DFT results

1. the reaction N2H4* → 2 NH2* on Ru(10-15) precovered with 0.6 cymene per nm², 1.69 nm² cell, cymene: p-cymene: rev-vdW-DF2 (remark: the search may have missed a lower arrangement of the layer) stretched N–N distance of the dissociating bond in the transition state 1.83 angstrom, modulus of the imaginary harmonic frequency of the transition structure on a rigid slab 495 1/cm, net charge on the adsorbate at the saddle point (Bader partitioning) -0.09 e, ΔZPE‡ (forward) -0.10 eV